Calculated properties

Task: estimate the effective-mass theory with HSE06 parameters and dopant level, in ionisation statistics result for InP with 9×10¹⁴ cm⁻³ Zn at +0.53% strain.
Answer: dopant freeze-out temperature 69.2 K